Calculated properties

With r²SCAN, we obtain for Ba₄In₃Si (barium indium silicide) (Pmm2, No. 25) a minimum In–Si interatomic distance of 2.89 Å, a shortest In–In distance of 2.98 Å, a minimum Ba–Si interatomic distance of 3.57 Å and a minimum Ba–In interatomic distance of 3.58 Å.
With r²SCAN+rVV10, we obtain for LaPaTe₄ (lanthanum protactinium telluride) (P2₁/m, No. 11) a minimum Pa–Te interatomic distance of 3.07 Å, a shortest Te–Te distance of 3.10 Å and a minimum La–Te interatomic distance of 3.19 Å.
With r²SCAN+rVV10, we obtain for C₁₂H₂₁NO₄ (P1, No. 1) a minimum H–N interatomic distance of 1.02 Å, a minimum C–H interatomic distance of 1.09 Å, a minimum C–O interatomic distance of 1.19 Å and a minimum C–N interatomic distance of 1.35 Å.
With r²SCAN, we obtain for SrScPuO6 (P-31c) a minimum Pu–O interatomic distance of 2.00 Å, a minimum Sc–O interatomic distance of 2.11 Å and a minimum Sr–O interatomic distance of 2.54 Å.